Calculations on the reaction Hf-O-H* + LaCp3 → Hf-O-La(C5H5)2* + CpH (next cycle's ligand exchange; following O-H* + HfCl4 → O-HfCl3* + HCl and then O-HfCl3* + H2O → O-HfCl2(OH)* + HCl and then O-HfCl2(OH)* + H2O → O-HfCl(OH)2* + HCl and then O-HfCl(OH)2* + H2O → O-Hf(OH)3* + HCl; the grafted Hf is bonded to one O and one OH of the surface) on hydroxylated α-cristobalite SiO2(101) with 4.9 single silanols per nm² (periodic surface cell, 1.63 nm²) with transition-state theory on rev-vdW-DF2//r²SCAN+rVV10 (remark: r2SCAN+rVV10 missed its lab check on barriers; the products lie above the transition state) yield a log10(k/s⁻¹) from the adsorbed state at 100 °C of 6.1, a log10(k/s⁻¹) from the adsorbed state at 200 °C of 7.5, a log10(k/s⁻¹) from the adsorbed state at 300 °C of 8.4 and a log10(k/s⁻¹) from the adsorbed state at 400 °C of 9.0.

Calculations on the etch step (*Ge)SiF3 → *GeF + SiF2(g) (SiF2 leaving; once the site has reacted with 2 F2; Ge in place of three of the site's Si neighbours) on silicon (100)-(2×1) with a single fluorine on each dimer atom (1.18 nm^2 surface supercell) with transition-state theory on RPBE//r²SCAN+rVV10 (remark: r2SCAN+rVV10 missed its lab check on barriers; a higher saddle may lie on the way; the products lie above the transition state; the saddle may be that of another motion) yield a log10(k/s⁻¹) for barrier crossing at 25 °C of -21.5, a log10(k/s⁻¹) for barrier crossing at 250 °C of -6.0 and a log10(k/s⁻¹) for barrier crossing at 600 °C of 2.3.

With transition-state theory on HSE06-D3(BJ)//r²SCAN+rVV10 with a ωB97M-V cluster correction, we obtain for the reaction Ge2H6(g) → GeH3* + GeH3* (dissociative adsorption; GeH3 goes to the Si atom and GeH3 to the Ge atom) at two bonded surface atoms (bare Si and bare Ge) on otherwise H-saturated Si(110) (periodic surface cell, 1.25 nm²) (remark: r2SCAN+rVV10 missed its lab check on barriers) a log10(k/s⁻¹) from the adsorbed state at 800 °C of 9.3 and a log10(k/s⁻¹) from the adsorbed state at 1000 °C of 9.8.

With transition-state theory on rev-vdW-DF2//r²SCAN+rVV10, we obtain for the etch step (*N)2(*NH)SiF + HF(g) + H2O(g) → (*N)2SiF2···*NH2 + H2O(g) (HF adding across the Si-N back bond (to *NH), with H2O as the proton's relay) on β-Si3N4(0001) with 6.0 OH and 6.0 NH per nm² (1.50 nm² cell) (remark: r2SCAN+rVV10 missed its lab check on barriers; a higher saddle may lie on the way; a lower path may exist; the surface is metastable, as it has a lower form) a log10(k/s⁻¹) for barrier crossing from the adsorbed state at 25 °C of -16.6, a log10(k/s⁻¹) for barrier crossing from the adsorbed state at 250 °C of -4.9 and a log10(k/s⁻¹) for barrier crossing from the adsorbed state at 600 °C of 1.2.